First-principles data

NiAl3 (P-1) by HSE06 hybrid DFT → density of electronic states g(E) within roughly 0.4 eV on either side of the Fermi level 0.367 states/eV per atom
MgScAu2 (P4/mmm) by HSE06 hybrid DFT (remark: doubtful: it includes the strain energy of another functional's geometry) → E_f -0.73 eV/atom
HfZrTiMnAl3 (P3m1) by LDA+SOC → calculated band-gap energy 0.00 eV
LaCoAl6 (P4/mmm) by LAK → E_f -0.34 eV/atom
ZrPtSi (Pnma) by LAK (remark: doubtful: it includes the strain energy of another functional's geometry) → E_f -1.19 eV/atom
LiCaAs (P-6m2) by DFT (PBEsol) → Voigt–Reuss–Hill shear modulus 28.91 GPa, aggregate Young's modulus Y (VRH) 71.43 GPa, elastic constant C11 106.0 GPa, elastic constant C12 31.63 GPa, elastic constant C13 7.78 GPa
In2AlP2N (P3m1) by DFT (PBEsol) (remark: doubtful: the cell is unstable against strain in DFT) → elastic constant C11 76.40 GPa, elastic constant C12 91.30 GPa, elastic constant C13 56.62 GPa, elastic constant C33 182.9 GPa, elastic constant C44 28.49 GPa
NbW4Mo (P-1) by BEEF-vdW → mean atomic volume 16.4 A^3/atom
Ca3Ga3Si2TaO14 (P321) by DFT (PBEsol) → lowest optical-branch frequency at the BZ center (negative for an imaginary mode) 39.34 cm⁻¹, one-third of the trace of the high-frequency dielectric tensor 3.553, polarization-averaged long-wavelength refractive index 1.885, birefringence n∥ − n⊥ relative to the optic axis 0.082
Ga2At3 (I4_1/amd), under biaxial strain of +1.5% in the (110) plane, other dimensions fixed by DFT (PBEsol) (remark: without LO-TO splitting) → highest-frequency Γ mode without LO–TO splitting 116 cm⁻¹
KCaSb (P63/mmc) by DFT (PBEsol) (remark: doubtful) → one-third of the trace of the high-frequency dielectric tensor 9.012, direction-averaged lattice contribution to the thermal conductivity at 300 K 1.736 W/mK, phonon thermal conductivity κph in the plane normal to c at 300 K 1.859 W/mK, κph ∥ c at 300 K 1.489 W/mK, directionally averaged lattice thermal conductivity at 300 K without isotope scattering 1.745 W/mK, polarization-averaged long-wavelength refractive index 3.002
ordered In0.25Al0.75P (Pmm2) by r2SCAN meta-GGA → mean atomic volume 21.7 A^3/atom